{"compound": "V6MnCo", "space_group": "P4/mmm", "method": "r2SCAN", "nearest neighbours (V–Mn) [Å]": 2.53, "nearest neighbours (V–V) [Å]": 2.53, "nearest neighbours (V–Co) [Å]": 2.54}
{"compound": "Mn₂Pd₆Cu", "space_group": "P4₂/mnm, #136", "method": "r2SCAN", "nearest neighbours (Pd–Cu) [Å]": 2.60, "nearest neighbours (Mn–Pd) [Å]": 2.67}